Calculated properties

Formula & Symmetry & Case & Theory & Remark & Result & observed \\
\hline
hexagonal MnHfSi & P6$_3$/mmc & - & DFT-PBEsol & doubtful & D$_{calc}$ 9.973 g/cc; average nearest-neighbor distance ⟨d$_{NN}$⟩ 2.510 angstrom; unit cell dimension a 4.098 angstrom; unit cell dimension c 5.989 angstrom; mean distance d$_{avg}$ of the 3 nearest atoms from the Mn site 2.366 angstrom & - \\
SnHg2S3 & Immm & - & DFT-PBEsol & - & D$_{calc}$ 8.059 g/cc; average nearest-neighbor distance ⟨d$_{NN}$⟩ 2.749 angstrom; unit cell dimension a 3.933 angstrom; b lattice parameter 5.498 angstrom; unit cell dimension c 11.74 angstrom; mean distance d$_{avg}$ of the 6 nearest atoms from the Hg site 2.769 angstrom & - \\
monoclinic TaMo$_7$ & C2/m & - & DFT (LDA) & - & D$_{calc}$ 11.52 g/cc; average nearest-neighbor distance ⟨d$_{NN}$⟩ 2.700 angstrom; unit cell dimension a 5.435 angstrom; b lattice parameter 8.859 angstrom; unit cell dimension c 5.416 angstrom; conventional-cell β 109.5 ° & - \\
cubic K$_2$TaNbO$_6$ & Fm-3m & - & DFT-PBEsol & - & D$_{calc}$ 5.896 g/cc; average nearest-neighbor distance ⟨d$_{NN}$⟩ 2.154 angstrom; unit cell dimension a 7.962 angstrom; min. NN distance for Nb 1.992 angstrom & - \\
orthorhombic Ag$_2$IBr & Imma & - & DFT-PBE & - & D$_{calc}$ 6.489 g/cc; average nearest-neighbor distance ⟨d$_{NN}$⟩ 2.944 angstrom; unit cell dimension a 5.983 angstrom; b lattice parameter 6.020 angstrom; unit cell dimension c 24.02 angstrom & - \\
YAlO3 & Pnma & - & DFT-r2SCAN & - & D$_{calc}$ 5.353 g/cc; average nearest-neighbor distance ⟨d$_{NN}$⟩ 1.972 angstrom; unit cell dimension a 5.322 angstrom; b lattice parameter 7.376 angstrom; unit cell dimension c 5.180 angstrom; min. NN distance for Al 1.897 angstrom & density 5.37 g/cm³ (298 K, Ce-activated), a = 3.68 Å (perovskite, pseudocubic one-formula cell, on the paper's own axes) \\
hexagonal Li$_2$InGaO$_4$ & P-6m2 & - & DFT-PBE & - & D$_{calc}$ 4.346 g/cc; average nearest-neighbor distance ⟨d$_{NN}$⟩ 1.863 angstrom; unit cell dimension a 3.181 angstrom; unit cell dimension c 22.89 angstrom; mean distance d$_{avg}$ of the 2 nearest atoms from the Li site 1.773 angstrom & - \\
tetragonal La$_2$ScAlO$_6$ & P4/mmm & - & DFT-PBEsol & - & D$_{calc}$ 6.222 g/cc; average nearest-neighbor distance ⟨d$_{NN}$⟩ 2.067 angstrom; unit cell dimension a 3.925 angstrom; unit cell dimension c 7.720 angstrom; mean distance d$_{avg}$ of the 6 nearest atoms from the Sc site 1.991 angstrom & - \\
rhombohedral MgZnO$_2$ & R-3m & R-3m-type order, 12% pairs of dissimilar atoms & DFT-PBE & - & D$_{calc}$ 5.104 g/cc; average nearest-neighbor distance ⟨d$_{NN}$⟩ 2.142 angstrom; unit cell dimension a 3.035 angstrom; unit cell dimension c 59.54 angstrom & - \\
trigonal Ge$_2$SSe$_3$ & P-3m1 & - & PBE+D3(BJ) & - & D$_{calc}$ 5.319 g/cc; average nearest-neighbor distance ⟨d$_{NN}$⟩ 2.527 angstrom; unit cell dimension a 3.551 angstrom; unit cell dimension c 23.69 angstrom; mean distance d$_{avg}$ of the 6 nearest atoms from the Ge site 2.534 angstrom & - \\
beta-AgI & - & - & DFT-PBEsol & - & D$_{calc}$ 5.818 g/cc; average nearest-neighbor distance ⟨d$_{NN}$⟩ 2.791 angstrom; unit cell dimension a 4.558 angstrom; unit cell dimension c 7.448 angstrom; mean distance d$_{avg}$ of the 4 nearest atoms from the Ag site 2.792 angstrom & density 5.68 g/cm³ (iodyrite), a = 4.58, c = 7.49 Å (hexagonal, X-ray diffraction) \\
rhombohedral VMoN$_2$ & R-3m & - & DFT-PBE & doubtful & D$_{calc}$ 7.696 g/cc; average nearest-neighbor distance ⟨d$_{NN}$⟩ 2.088 angstrom; unit cell dimension a 2.937 angstrom; unit cell dimension c 15.15 angstrom; mean distance d$_{avg}$ of the 6 nearest atoms from the V site 2.060 angstrom & - \\
Ru4C3Si & R3 & - & DFT-r2SCAN & - & D$_{calc}$ 8.176 g/cc; average nearest-neighbor distance ⟨d$_{NN}$⟩ 2.012 angstrom; unit cell dimension a 6.163 angstrom; unit cell dimension c 8.677 angstrom; mean distance d$_{avg}$ of the 13 nearest atoms from the C site 2.739 angstrom & - \\
hexagonal CdS & P6$_3$mc & - & DFT-r2SCAN & - & D$_{calc}$ 4.712 g/cc; average nearest-neighbor distance ⟨d$_{NN}$⟩ 2.547 angstrom; unit cell dimension a 4.162 angstrom; unit cell dimension c 27.15 angstrom; mean distance d$_{avg}$ of the 4 nearest atoms from the Cd site 2.548 angstrom & CdS (greenockite, hexagonal, P63mc): density 4.82 g/cm³ \\
orthorhombic AuAlH$_4$ & Cmmm & - & rev-vdW-DF2 & - & D$_{calc}$ 5.712 g/cc; average nearest-neighbor distance ⟨d$_{NN}$⟩ 1.632 angstrom; unit cell dimension a 5.407 angstrom; b lattice parameter 7.325 angstrom; unit cell dimension c 3.347 angstrom; mean distance d$_{avg}$ of the 2 nearest atoms from the Al site 1.601 angstrom & - \\
β-quartz GeO$_2$ & - & - & DFT-PBE & - & D$_{calc}$ 3.441 g/cc; average nearest-neighbor distance ⟨d$_{NN}$⟩ 1.750 angstrom; unit cell dimension a 5.426 angstrom; unit cell dimension c 5.942 angstrom; mean distance d$_{avg}$ of the 4 nearest atoms from the Ge site 1.750 angstrom & GeO2 (amorphous): density 3.63 g/cm³ (290 K) \\
cubic CrIn$_2$O$_4$ & Fd-3m & - & DFT-PBEsol & not the ground state & D$_{calc}$ 6.331 g/cc; average nearest-neighbor distance ⟨d$_{NN}$⟩ 2.074 angstrom; unit cell dimension a 8.985 angstrom; mean distance d$_{avg}$ of the 4 nearest atoms from the Cr site 2.023 angstrom & - \\
tetragonal Sr$_2$TiIrO$_6$ & P4/mmm & - & DFT-r2SCAN & - & D$_{calc}$ 6.962 g/cc; average nearest-neighbor distance ⟨d$_{NN}$⟩ 2.114 angstrom; unit cell dimension a 5.585 angstrom; unit cell dimension c 3.910 angstrom; mean distance d$_{avg}$ of the 6 nearest atoms from the Ir site 1.988 angstrom & - \\
rhombohedral Li$_2$TiWO$_6$ & R3 & - & DFT-PBE & - & D$_{calc}$ 5.480 g/cc; average nearest-neighbor distance ⟨d$_{NN}$⟩ 1.889 angstrom; unit cell dimension a 5.112 angstrom; unit cell dimension c 13.72 angstrom; mean distance d$_{avg}$ of the 6 nearest atoms from the Ti site 2.003 angstrom & - \\
trigonal Mg$_2$ZnS$_3$ & P3m1 & - & DFT-PBE & - & D$_{calc}$ 2.634 g/cc; average nearest-neighbor distance ⟨d$_{NN}$⟩ 2.408 angstrom; unit cell dimension a 3.965 angstrom; unit cell dimension c 9.731 angstrom; mean distance d$_{avg}$ of the 4 nearest atoms from the Mg site 2.447 angstrom & - \\
rhombohedral La$_2$PbSnO$_6$ & R-3 & - & DFT-PBEsol & - & D$_{calc}$ 7.315 g/cc; average nearest-neighbor distance ⟨d$_{NN}$⟩ 2.180 angstrom; unit cell dimension a 6.153 angstrom; unit cell dimension c 14.54 angstrom; mean distance d$_{avg}$ of the 6 nearest atoms from the Sn site 2.086 angstrom & - \\
cubic Ru$_3$Ge & Pm-3m & - & DFT-PBEsol & - & D$_{calc}$ 11.46 g/cc; average nearest-neighbor distance ⟨d$_{NN}$⟩ 2.680 angstrom; unit cell dimension a 3.790 angstrom; mean distance d$_{avg}$ of the 12 nearest atoms from the Ru site 2.680 angstrom & - \\
cubic MgPb$_2$TeO$_6$ & Fm-3m & ε$_{biax}$ = -0.5% in the (001) plane & DFT-PBE & - & D$_{calc}$ 8.408 g/cc; average nearest-neighbor distance ⟨d$_{NN}$⟩ 2.136 angstrom; smallest first-neighbour distance of lead 2.841 angstrom; longest Pb bond length in the first coordination shell 2.854 angstrom; relative change in the (001) interplanar spacing 0.440 % & - \\
tetragonal In$_4$GaP$_5$ & I-4m2 & - & DFT-PBE & - & D$_{calc}$ 4.492 g/cc; average nearest-neighbor distance ⟨d$_{NN}$⟩ 2.529 angstrom; unit cell dimension a 4.147 angstrom; unit cell dimension c 29.41 angstrom; mean distance d$_{avg}$ of the 4 nearest atoms from the P site 2.543 angstrom & - \\